Computed values

Y6Co4NiPd (space group I4/mmm), +1.2% uniaxial strain along [100] by hybrid DFT (HSE06) => theoretical band gap 0.00 eV
tetragonal MoAgNi₂ (space group #119) by r2SCAN+rVV10 => theoretical band gap 0.00 eV
orthorhombic Ga₂Al₂B₃P₇ (space group #44) by PBE0 => theoretical band gap 1.98 eV
Ga5In2As4Sb3 (space group R3m) by hybrid DFT (HSE06) => theoretical band gap 0.00 eV